Simulation summary

pair of neutral Ni and Cu atoms in vacuum, pair potential normalized to the Coulomb repulsion of the bare nuclei, lowest electronic state obtained by scalar-relativistic r2SCAN (remark: not checked against measurements) -> screening function φ(1.2 Å) 0.00299, screening function φ(1.3 Å) 0.00190, screening function φ(1.4 Å) 0.00115, screening function φ(1.5 Å) 0.000638, screening function φ(1.6 Å) 0.000287, screening function φ(1.8 Å) -0.000118
pair of neutral Cr and Mn atoms in vacuum, pair potential normalized to the Coulomb repulsion of the bare nuclei, lowest electronic state obtained by scalar-relativistic r2SCAN (remark: not checked against measurements) -> screening function φ(1.1 Å) 0.00349, screening function φ(1.2 Å) 0.00199, screening function φ(1.3 Å) 0.00108, screening function φ(1.4 Å) 0.000592, screening function φ(1.5 Å) 0.000354, screening function φ(1.6 Å) 0.000248
pair of neutral Zr and Pb atoms in vacuum, pair potential normalized to the Coulomb repulsion of the bare nuclei, lowest electronic state obtained by scalar-relativistic r2SCAN (remark: not checked against measurements) -> screening function φ(0.8 Å) 0.0126, screening function φ(0.9 Å) 0.00869, screening function φ(1 Å) 0.00613
pair of neutral Nb and Sb atoms in vacuum, pair potential normalized to the Coulomb repulsion of the bare nuclei, lowest electronic state obtained by scalar-relativistic r2SCAN (remark: not checked against measurements) -> screening function φ(0.8 Å) 0.0160, screening function φ(0.9 Å) 0.0112, screening function φ(1 Å) 0.00811, screening function φ(1.1 Å) 0.00596, screening function φ(1.2 Å) 0.00440, screening function φ(1.3 Å) 0.00321
pair of neutral Fe and Pt atoms in vacuum, pair potential normalized to the Coulomb repulsion of the bare nuclei, lowest electronic state obtained by scalar-relativistic r2SCAN (remark: not checked against measurements) -> screening function φ(0.7 Å) 0.0175, screening function φ(0.8 Å) 0.0113, screening function φ(0.9 Å) 0.00745
an isolated pair of neutral H and Mn atoms, lowest electronic state found, the interaction energy over the bare nuclei's repulsion by scalar-relativistic r2SCAN (remark: not checked against measurements) -> screening function φ(0.05 Å) 0.701, screening function φ(0.07 Å) 0.623, screening function φ(0.1 Å) 0.528, screening function φ(0.125 Å) 0.467, screening function φ(0.15 Å) 0.418, screening function φ(0.2 Å) 0.338
pair of neutral As and Rh atoms in vacuum, pair potential normalized to the Coulomb repulsion of the bare nuclei, lowest electronic state obtained by scalar-relativistic r2SCAN (remark: not checked against measurements) -> screening function φ(0.7 Å) 0.0224, screening function φ(0.8 Å) 0.0157, screening function φ(0.9 Å) 0.0111, screening function φ(1 Å) 0.00772, screening function φ(1.1 Å) 0.00525, screening function φ(1.2 Å) 0.00348
pair of neutral He and Sr atoms in vacuum, pair potential normalized to the Coulomb repulsion of the bare nuclei, lowest electronic state obtained by scalar-relativistic r2SCAN (remark: not checked against measurements) -> screening function φ(0.3 Å) 0.187, screening function φ(0.35 Å) 0.158, screening function φ(0.4 Å) 0.135, screening function φ(0.45 Å) 0.114, screening function φ(0.5 Å) 0.0961, screening function φ(0.6 Å) 0.0686
pair of neutral Ba and Os atoms in vacuum, pair potential normalized to the Coulomb repulsion of the bare nuclei, lowest electronic state obtained by scalar-relativistic r2SCAN (remark: not checked against measurements; lacks spin-orbit coupling, which matters here) -> screening function φ(1.2 Å) 0.00247, screening function φ(1.3 Å) 0.00166, screening function φ(1.4 Å) 0.00110, screening function φ(1.5 Å) 0.000701, screening function φ(1.6 Å) 0.000424, screening function φ(1.8 Å) 0.000107
pair of neutral Ge and Pb atoms in vacuum, pair potential normalized to the Coulomb repulsion of the bare nuclei, lowest electronic state obtained by scalar-relativistic r2SCAN (remark: not checked against measurements; lacks spin-orbit coupling, which matters here) -> screening function φ(1.8 Å) 0.000201, screening function φ(2 Å) 1.58e-05, screening function φ(2.2 Å) -9.61e-05, screening function φ(2.4 Å) -0.000147
pair of neutral Kr and Bi atoms in vacuum, pair potential normalized to the Coulomb repulsion of the bare nuclei, lowest electronic state obtained by scalar-relativistic r2SCAN (remark: not checked against measurements; lacks spin-orbit coupling, which matters here) -> screening function φ(3 Å) 3.72e-05, screening function φ(3.25 Å) 1.8e-05, screening function φ(3.5 Å) 7.91e-06, screening function φ(3.75 Å) 2.82e-06
pair of neutral H and Ga atoms in vacuum, pair potential normalized to the Coulomb repulsion of the bare nuclei, lowest electronic state obtained by scalar-relativistic r2SCAN (remark: not checked against measurements) -> screening function φ(1.2 Å) -0.00217, screening function φ(1.3 Å) -0.00530
pair of neutral Cu and Pt atoms in vacuum, pair potential normalized to the Coulomb repulsion of the bare nuclei, lowest electronic state obtained by scalar-relativistic r2SCAN (remark: not checked against measurements; lacks spin-orbit coupling, which matters here) -> screening function φ(1 Å) 0.00498, screening function φ(1.1 Å) 0.00338, screening function φ(1.2 Å) 0.00227, screening function φ(1.3 Å) 0.00151, screening function φ(1.4 Å) 0.000970, screening function φ(1.5 Å) 0.000591
pair of neutral O and Kr atoms in vacuum, pair potential normalized to the Coulomb repulsion of the bare nuclei, lowest electronic state obtained by scalar-relativistic r2SCAN (remark: not checked against measurements) -> screening function φ(2.8 Å) -6.29e-06
pair of neutral Sb and W atoms in vacuum, pair potential normalized to the Coulomb repulsion of the bare nuclei, lowest electronic state obtained by scalar-relativistic r2SCAN (remark: not checked against measurements) -> screening function φ(0.4 Å) 0.0608, screening function φ(0.45 Å) 0.0472, screening function φ(0.5 Å) 0.0374, screening function φ(0.6 Å) 0.0245, screening function φ(0.7 Å) 0.0163, screening function φ(0.8 Å) 0.0110
pair of neutral Tl and Pb atoms in vacuum, pair potential normalized to the Coulomb repulsion of the bare nuclei, lowest electronic state obtained by scalar-relativistic r2SCAN (remark: not checked against measurements) -> screening function φ(1 Å) 0.00449, screening function φ(1.1 Å) 0.00318
pair of neutral Be and Mn atoms in vacuum, pair potential normalized to the Coulomb repulsion of the bare nuclei, lowest electronic state obtained by scalar-relativistic r2SCAN (remark: not checked against measurements) -> screening function φ(0.8 Å) 0.0265, screening function φ(0.9 Å) 0.0177, screening function φ(1 Å) 0.0121, screening function φ(1.1 Å) 0.00848, screening function φ(1.2 Å) 0.00611, screening function φ(1.3 Å) 0.00443
an isolated pair of neutral Cs and Pb atoms, lowest electronic state found, the interaction energy over the bare nuclei's repulsion by scalar-relativistic r2SCAN (remark: not checked against measurements; lacks spin-orbit coupling, which matters here) -> screening function φ(1.2 Å) 0.00317, screening function φ(1.3 Å) 0.00234, screening function φ(1.4 Å) 0.00175, screening function φ(1.5 Å) 0.00132, screening function φ(1.6 Å) 0.000995, screening function φ(1.8 Å) 0.000563
pair of neutral Ar and Os atoms in vacuum, pair potential normalized to the Coulomb repulsion of the bare nuclei, lowest electronic state obtained by scalar-relativistic r2SCAN (remark: not checked against measurements; lacks spin-orbit coupling, which matters here) -> screening function φ(2.8 Å) 1.26e-05, screening function φ(3 Å) 3.92e-06, screening function φ(3.25 Å) -1.36e-06
pair of neutral K and Ca atoms in vacuum, pair potential normalized to the Coulomb repulsion of the bare nuclei, lowest electronic state obtained by scalar-relativistic r2SCAN (remark: not checked against measurements) -> screening function φ(3 Å) 0.000270, screening function φ(3.25 Å) 0.000118, screening function φ(3.5 Å) -4.13e-05, screening function φ(3.75 Å) -0.000143
an isolated pair of neutral Sr and Zr atoms, lowest electronic state found, the interaction energy over the bare nuclei's repulsion by scalar-relativistic r2SCAN (remark: not checked against measurements; r2SCAN's free Zr atom has a configuration that isn't the lowest in CCSD(T)) -> screening function φ(1.8 Å) 0.000655, screening function φ(2 Å) 0.000315, screening function φ(2.2 Å) 0.000118, screening function φ(2.4 Å) 8.88e-06, screening function φ(2.6 Å) -5.63e-05
pair of neutral Be and Co atoms in vacuum, pair potential normalized to the Coulomb repulsion of the bare nuclei, lowest electronic state obtained by scalar-relativistic r2SCAN (remark: not checked against measurements; r2SCAN's free Co atom has a configuration that isn't the lowest in CCSD(T)) -> screening function φ(0.6 Å) 0.0516, screening function φ(0.7 Å) 0.0336, screening function φ(0.8 Å) 0.0217, screening function φ(0.9 Å) 0.0143, screening function φ(1 Å) 0.00974, screening function φ(1.1 Å) 0.00624
pair of neutral Ni and Rb atoms in vacuum, pair potential normalized to the Coulomb repulsion of the bare nuclei, lowest electronic state obtained by scalar-relativistic r2SCAN (remark: not checked against measurements) -> screening function φ(0.6 Å) 0.0375, screening function φ(0.7 Å) 0.0252, screening function φ(0.8 Å) 0.0161, screening function φ(0.9 Å) 0.0105, screening function φ(1 Å) 0.00703, screening function φ(1.1 Å) 0.00476
an isolated pair of neutral Ca and Re atoms, lowest electronic state found, the interaction energy over the bare nuclei's repulsion by scalar-relativistic r2SCAN (remark: not checked against measurements; lacks spin-orbit coupling, which matters here) -> screening function φ(1 Å) 0.00641, screening function φ(1.1 Å) 0.00443, screening function φ(1.2 Å) 0.00307, screening function φ(1.3 Å) 0.00209, screening function φ(1.4 Å) 0.00139, screening function φ(1.5 Å) 0.000897